gas-phase reaction HfCpCl3 + Si(CH3)(OSiH3)3 → Hf(CH3)CpCl2 + SiCl(OSiH3)3, second reactant: a molecular model of a methyl; surface modeled: a low-k organosilicate / ωB97M-V//ωB97X-D3(BJ) (remark: another of the model's groups binds in the highest saddle, which may lie too low) / Eckart tunneling factor at the highest transition state (100 °C) 1 / Eckart tunneling factor at the highest transition state (200 °C) 1 / Eckart tunneling factor at the highest transition state (300 °C) 1 / Eckart tunneling factor at the highest transition state (400 °C) 1
HCOO adsorbed on Ru(0001) precovered with 0.6 cymene per nm², 1.59 nm² cell, cymene: p-cymene / RPBE//rev-vdW-DF2 (remark: the same calculation in rev-vdW-DF2 missed its lab check on clean surfaces) / formation energy (against H2O(g), CH4(g) and H2(g)) 1.62 eV